Simulation summary

At the RPBE//rev-vdW-DF2 level, CH3C(C)CH3 adsorbed on Ru(10-15) (remark: the same calculation in rev-vdW-DF2 missed its lab check) shows a formation energy (against CH4(g) and H2(g)) of 3.88 eV.
According to HSE06 (relaxed in HSE06), the interstitial O2 molecule in InGaZnO4 (amorphous, low density, 5.53 g/cm³) (E_F = E_CBM, with respect to O2(g), site bordering a void, geometry at charge 0: spin-triplet O2, both O atoms without metal bonds) (remark: a learned potential made the glass; not checked against measurements, and a related check on crystals missed; without dispersion; one site in one model) has a formation energy (charge 0) of 0.03 eV.
According to RPBE//rev-vdW-DF2, Mo(110) with adsorbed CH3CCHC(CH2)O (remark: the same calculation in rev-vdW-DF2 missed its lab check) has a formation energy (against CH4(g), H2O(g) and H2(g)) of 4.77 eV.